Calculated properties

[r2SCAN] CuAgB₂Se₄ (P1̄): Ag–neighbour distance averaged over the 4 closest atoms = 2.749 Å